First-principles data

Q: What does DFT (r2SCAN) give for Ti5Sn in Cmmm?
A: The shear modulus is 59 GPa and the elastic modulus is 151 GPa.

Q: What does an optimally tuned hybrid (PBE-based, with a spin-orbit correction) give for corundum-type Rh2O3?
A: The computed difference between the minimum direct gap and the fundamental gap with the optimally tuned hybrid functional is 0.20 eV.

Task: estimate the hybrid DFT (HSE06) result for ordered Mg0.25Cd0.75Te in P-43m.
Answer: computed band gap 2.00 eV

Task: estimate the DFT (r2SCAN) result for Ga2Fe3Tc in Cmmm.
Answer: shear modulus 70 GPa and elastic modulus 184 GPa

Task: estimate the the study of a defect (r²SCAN, against HSE06's band edges, with one trapped carrier's self-interaction removed) result for an interstitial hydrogen atom in brookite TiO2 in Pbca.
Answer: ΔHf of the defect at EF = E_VBM + Eg/2 in its most favorable growth limit -0.31 eV

Q: What does DFT (r2SCAN) give for the (112) surface of CaMgGe in Pnma?
A: The surface energy per unit area is 0.92 J/m2.

Task: estimate the r²SCAN+rVV10 result for petzite AuAg3Te2.
Answer: E_form -0.08 eV/atom

Q: What does r²SCAN+rVV10 give for Ba2ZrS4 in I4/mmm?
A: The bulk modulus B0 is 63 GPa.

Task: estimate the DFT (r2SCAN) result for the (100) surface of Ca3Ni4Ge4 in Immm (remark: on the Ca side of (100), next to Ca and Ni).
Answer: r2SCAN activation energy for H2 dissociation from the gas phase 0.08 eV and E_ads(dissociated H2, adjacent fragments, r2SCAN) -1.23 eV

Task: estimate the DFT (r2SCAN) result for Sr8Y3Cu8ZrNb4O32 in Cm.
Answer: net spin moment 0.00 μ_B/atom

Task: estimate the HSE06, as a correction to r²SCAN+rVV10 result for the (101) surface plane of BiGdS3 in Pnma (against: GaAs).
Answer: ionisation energy calculated with HSE06 6.49 eV and depth of the HSE06 conduction band minimum below the vacuum level 4.12 eV

Task: estimate the DFT (r2SCAN) result for UNiAs2 in P4/nmm.
Answer: V/N 18.3 Å3/atom

Task: estimate the hybrid DFT (HSE06) result for Al2CTe in I-42d.
Answer: computed band gap 1.38 eV

Task: estimate the DFT-PBEsol result for Cu5Ge in R32.
Answer: V/N 11.9 Å3/atom

Task: estimate the DFT (r2SCAN) result for TaTiC2 in P4/mmm.
Answer: mass per unit volume 9.85 g/cm3, E_hull (compound itself excluded from the hull) -1 meV/atom, crystal binding energy relative to isolated atoms 7.87 eV/atom and electronic DOS g(EF) 0.29 per eV per atom

Task: estimate the r²SCAN+DMFT at 600 K with a fixed double counting result for Co7W in P-6m2 (double counting: fixed, kelvin: 600).
Answer: smaller of the magnetic-ion shares of the valence and conduction band edge states in DMFT, taken as 0 when no gap exists or a wide band sets it 0.00 %

Task: estimate the DFT (r2SCAN) result for Al2Mn3Ge in Cmmm.
Answer: net spin moment 0.00 μ_B/atom

Task: estimate the a hydrogen-like model (on r²SCAN's band mass) result for silver substituting for calcium in inverse perovskite SnCa3O (remark: a hydrogen-like estimate).
Answer: trap depth of the deepest defect level, relative to the nearest band edge 0.00 eV and Ag acceptor level above the valence band maximum 0.00 eV

Task: estimate the r²SCAN+rVV10 result for Sc5SnTe5 in C2/m.
Answer: mass per unit volume 5.46 g/cm3, E_hull (compound itself excluded from the hull) 19 meV/atom, crystal binding energy relative to isolated atoms 4.67 eV/atom and electronic DOS g(EF) 0.26 per eV per atom

Task: estimate the DFT (r2SCAN) result for the (012) surface plane of Zn8Ge4Si4P15N in P1 (remark: may be polar).
Answer: surface energy per unit area 1.05 J/m2

Task: estimate the DFT (r2SCAN) result for a neutral gold monovacancy in Au2BaSb2 in P2_1/m.
Answer: change in total supercell magnetisation on introducing a vacancy 0.00 Bohr magnetons

Q: What does DFT (r2SCAN) give for the (105) surface plane of CoFe4 in I4/mmm?
A: The WF is 4.90 eV.

Q: What does DFT (r2SCAN) give for an interstitial nickel atom in Fe5B2 in Cmmm?
A: The change in the cell's net magnetic moment due to a single nickel interstitial is -0.17 Bohr magnetons.

Task: estimate the DFT (r2SCAN) result for ZnBF5 in C2/c.
Answer: shear modulus 19 GPa and elastic modulus 49 GPa